* InGa<sub>2</sub>As<sub>3</sub> (Cc, monoclinic): r2SCAN+rVV10 bulk modulus 69 GPa
* InGaTe (P3m1, trigonal): r2SCAN+rVV10 bulk modulus 36 GPa